DFT results

KCuP [#194] / DFT-r2SCAN / E_f: -0.3 eV per atom
ordered Rb0.5Na0.5Br3 [#10] / DFT-r2SCAN / E_f: -1.0 eV per atom
Na3Mg3CuPb2 [#189] / DFT-r2SCAN / E_f: -0.1 eV per atom
Y3Ag3Hg2 [#189] / DFT (LDA) / E_f: -0.4 eV per atom
TlIn2Bi2 [#164] / r2SCAN+rVV10 / E_f: 0.0 eV per atom
K3AuC14 [#3] / DFT-PBEsol / E_f: 0.0 eV per atom
LaPd2Pt [#123] / DFT-r2SCAN / E_f: -0.9 eV per atom
Be4PdO5 [#131] / DFT-r2SCAN / E_f: -2.4 eV per atom
Eu3MgSi2O8 [#14] / DFT-r2SCAN / E_f: -3.1 eV per atom
rhombohedral CaC6 / DFT-r2SCAN / E_f: -0.1 eV per atom
Cs2CdO2 [Ibam] / DFT-HSE06 / E_f: -1.0 eV per atom
LiSrInN2 [P2/m] / DFT-r2SCAN / E_f: -0.5 eV per atom